DFT results

At the HSE06 level, a Hf atom (bonded to 5 O at 1.96 to 2.18 Å; 0.7 Å into the amorphous SiO2 from the SiO2/HfO2 interface nearest the channel's upper face) in a stack of Si0.5Ge0.5(001) channel strained to Si with HfO2/SiO2 as gate dielectric (remark: one small model of the interface; the alloy is an ordered stand-in) shows a hafnium partial atomic charge (IAO scheme, ground state) of 1.69 e.